gaseous IrO2, N2 bath gas at 100 Pa, reactant at 10 Pa by unimolecular rate theory on ωB97M(2)//PBE0-D3(BJ) (remark: the same calculation in ωB97M-V missed its lab check on main-group rates; far from the other functionals) -> log10(total rate constant/s⁻¹) for single-step unimolecular thermal decomposition at 100 °C -62.1, log10(total rate constant/s⁻¹) for single-step unimolecular thermal decomposition at 200 °C -46.9, log10(total rate constant/s⁻¹) for single-step unimolecular thermal decomposition at 300 °C -37.1, log10(total rate constant/s⁻¹) for single-step unimolecular thermal decomposition at 400 °C -30.2
gaseous Cu(dmap)2, 10 Pa in 100 Pa of N2, dmap: 1-dimethylamino-2-propoxide by unimolecular rate theory on ωB97M-V//PBE0-D3(BJ) (remark: this method missed its lab check on main-group rates) -> log10(total rate constant/s⁻¹) for single-step unimolecular thermal decomposition at 100 °C -8.0, log10(total rate constant/s⁻¹) for single-step unimolecular thermal decomposition at 200 °C -3.4, log10(total rate constant/s⁻¹) for single-step unimolecular thermal decomposition at 300 °C -0.4, log10(total rate constant/s⁻¹) for single-step unimolecular thermal decomposition at 400 °C 1.7, temperature for a total one-step unimolecular decomposition rate of 0.01 s⁻¹ 245 °C
gaseous Ir(MeCp)(cod), 10 Pa in 100 Pa of N2, cod: 1,5-cyclooctadiene by unimolecular rate theory on ωB97M-V//PBE0-D3(BJ) (remark: this method missed its lab check on main-group rates; faster routes may be missing) -> log10(total rate constant/s⁻¹) for single-step unimolecular thermal decomposition at 100 °C -33.7, log10(total rate constant/s⁻¹) for single-step unimolecular thermal decomposition at 200 °C -23.8, log10(total rate constant/s⁻¹) for single-step unimolecular thermal decomposition at 300 °C -17.2, log10(total rate constant/s⁻¹) for single-step unimolecular thermal decomposition at 400 °C -12.4, temperature for a total one-step unimolecular decomposition rate of 0.01 s⁻¹ 760 °C
gaseous AlH2(Me-amd), 10 Pa in 100 Pa of N2, Me-amd: N,N'-dimethylacetamidinate by unimolecular rate theory on ωB97M(2)//PBE0-D3(BJ) (remark: the same calculation in ωB97M-V missed its lab check on main-group rates) -> log10(total rate constant/s⁻¹) for single-step unimolecular thermal decomposition at 100 °C -19.4, log10(total rate constant/s⁻¹) for single-step unimolecular thermal decomposition at 200 °C -12.8, log10(total rate constant/s⁻¹) for single-step unimolecular thermal decomposition at 300 °C -8.5, log10(total rate constant/s⁻¹) for single-step unimolecular thermal decomposition at 400 °C -5.4, temperature for a total one-step unimolecular decomposition rate of 0.01 s⁻¹ 555 °C
gaseous Al(C2H5)2(CH3O), N2 bath gas at 100 Pa, reactant at 10 Pa by unimolecular rate theory on ωB97M-V//PBE0-D3(BJ) (remark: this method missed its lab check on main-group rates) -> log10(total rate constant/s⁻¹) for single-step unimolecular thermal decomposition at 100 °C -9.0, log10(total rate constant/s⁻¹) for single-step unimolecular thermal decomposition at 200 °C -4.4, log10(total rate constant/s⁻¹) for single-step unimolecular thermal decomposition at 300 °C -1.4, log10(total rate constant/s⁻¹) for single-step unimolecular thermal decomposition at 400 °C 0.7, temperature for a total one-step unimolecular decomposition rate of 0.01 s⁻¹ 275 °C
gaseous Al(N(CH3)2)(CH3)2, 10 Pa in 100 Pa of N2 by unimolecular rate theory on ωB97M(2)//PBE0-D3(BJ) (remark: the same calculation in ωB97M-V missed its lab check on main-group rates) -> log10(total rate constant/s⁻¹) for single-step unimolecular thermal decomposition at 100 °C -10.6, log10(total rate constant/s⁻¹) for single-step unimolecular thermal decomposition at 200 °C -5.5, log10(total rate constant/s⁻¹) for single-step unimolecular thermal decomposition at 300 °C -2.2, log10(total rate constant/s⁻¹) for single-step unimolecular thermal decomposition at 400 °C 0.2, temperature for a total one-step unimolecular decomposition rate of 0.01 s⁻¹ 305 °C
gaseous CHF3, N2 bath gas at 100 Pa, reactant at 10 Pa by unimolecular rate theory on r2SCAN-D4//PBE0-D3(BJ) (remark: the same calculation in ωB97M-V missed its lab check on main-group rates) -> log10(total rate constant/s⁻¹) for single-step unimolecular thermal decomposition at 100 °C -25.7, log10(total rate constant/s⁻¹) for single-step unimolecular thermal decomposition at 200 °C -17.6, log10(total rate constant/s⁻¹) for single-step unimolecular thermal decomposition at 300 °C -12.3, log10(total rate constant/s⁻¹) for single-step unimolecular thermal decomposition at 400 °C -8.7, temperature for a total one-step unimolecular decomposition rate of 0.01 s⁻¹ 735 °C
gaseous cyclo[CH2CH2CH2CH2CHCH], N2 bath gas at 100 Pa, reactant at 10 Pa by unimolecular rate theory on ωB97M(2)//PBE0-D3(BJ) (remark: the same calculation in ωB97M-V missed its lab check on main-group rates; faster routes may be missing) -> log10(total rate constant/s⁻¹) for single-step unimolecular thermal decomposition at 100 °C -24.1, log10(total rate constant/s⁻¹) for single-step unimolecular thermal decomposition at 200 °C -16.3, log10(total rate constant/s⁻¹) for single-step unimolecular thermal decomposition at 300 °C -11.2, log10(total rate constant/s⁻¹) for single-step unimolecular thermal decomposition at 400 °C -7.5, temperature for a total one-step unimolecular decomposition rate of 0.01 s⁻¹ 640 °C
gaseous CH3CH(CH3)OH, N2 bath gas at 100 Pa, reactant at 10 Pa by unimolecular rate theory on r2SCAN-D4//PBE0-D3(BJ) (remark: the same calculation in ωB97M-V missed its lab check on main-group rates) -> log10(total rate constant/s⁻¹) for single-step unimolecular thermal decomposition at 100 °C -21.4, log10(total rate constant/s⁻¹) for single-step unimolecular thermal decomposition at 200 °C -14.0, log10(total rate constant/s⁻¹) for single-step unimolecular thermal decomposition at 300 °C -9.2, log10(total rate constant/s⁻¹) for single-step unimolecular thermal decomposition at 400 °C -5.6, temperature for a total one-step unimolecular decomposition rate of 0.01 s⁻¹ 530 °C
gaseous Al(CH3O)Cl2, N2 bath gas at 100 Pa, reactant at 10 Pa by unimolecular rate theory on PBE0-D3(BJ) (remark: the same calculation in ωB97M-V missed its lab check on main-group rates) -> log10(total rate constant/s⁻¹) for single-step unimolecular thermal decomposition at 100 °C -13.2, log10(total rate constant/s⁻¹) for single-step unimolecular thermal decomposition at 200 °C -7.4, log10(total rate constant/s⁻¹) for single-step unimolecular thermal decomposition at 300 °C -3.8, log10(total rate constant/s⁻¹) for single-step unimolecular thermal decomposition at 400 °C -1.3, temperature for a total one-step unimolecular decomposition rate of 0.01 s⁻¹ 370 °C
gaseous Zn(N(CH3)2)(C2H5), N2 bath gas at 100 Pa, reactant at 10 Pa by unimolecular rate theory on ωB97M-V//PBE0-D3(BJ) (remark: this method missed its lab check on main-group rates) -> log10(total rate constant/s⁻¹) for single-step unimolecular thermal decomposition at 100 °C -12.0, log10(total rate constant/s⁻¹) for single-step unimolecular thermal decomposition at 200 °C -6.8, log10(total rate constant/s⁻¹) for single-step unimolecular thermal decomposition at 300 °C -3.3, log10(total rate constant/s⁻¹) for single-step unimolecular thermal decomposition at 400 °C -0.9, temperature for a total one-step unimolecular decomposition rate of 0.01 s⁻¹ 350 °C
gaseous BHBr2, N2 bath gas at 100 Pa, reactant at 10 Pa by unimolecular rate theory on CCSD(T)//PBE0-D3(BJ) (remark: the same calculation in ωB97M-V missed its lab check on main-group rates) -> log10(total rate constant/s⁻¹) for single-step unimolecular thermal decomposition at 100 °C -33.8, log10(total rate constant/s⁻¹) for single-step unimolecular thermal decomposition at 200 °C -24.2, log10(total rate constant/s⁻¹) for single-step unimolecular thermal decomposition at 300 °C -18.0, log10(total rate constant/s⁻¹) for single-step unimolecular thermal decomposition at 400 °C -13.7